First-principles data

| Compound | Space group | Case | Method | Remark | Result |
|---|---|---|---|---|---|
| tetragonal K3BiNb2O9 | P4mm | - | SevenNet-0 (machine-learned potential) | - | average volume per atom 14.0 Å³/atom |
| trigonal Co2NiSi6 | P-3m1 | -3.6% biaxial strain parallel to (0001), zero out-of-plane strain | GFN1-xTB (tight binding) | without LO-TO splitting | highest-frequency Γ mode without LO–TO splitting 432 cm^-1 |